Calculated properties

Crystal & Space group & System & experimental value & Functional & Computed band gap [eV] \\
\hline
BaSrIn$_{4}$O$_{8}$ & Pm & under 8 GPa & - & DFT (r2SCAN) & 2.88 \\
Ba5Sb2OSe & P4/mmm & - & - & WC & 0.51 \\
Pb$_{6}$Se$_{5}$S & P$\bar{6}$2m & - & - & hybrid DFT (HSE06) & 0.21 \\
Y$_{5}$Ga$_{4}$ & C2/m & - & - & hybrid DFT (HSE06) & 0.00 \\
BeHg$_{3}$S$_{4}$ & P$\bar{4}$3m & under 0.5 GPa & - & hybrid DFT (HSE06) & 1.39 \\
wurtzite AlP & - & -2.25% biaxial (0001) strain at constant perpendicular cell length & unstrained AlP (F-43m): band gap = 2.45 eV (300 K) & hybrid DFT (HSE06) & 2.67 \\
Ba3Ta2CrO9 & P-3m1 & - & - & hybrid DFT (HSE06) & 0.00 \\
CH$_{4}$N$_{2}$Se & Pnma & - & - & HSE06+D3 & 4.23 \\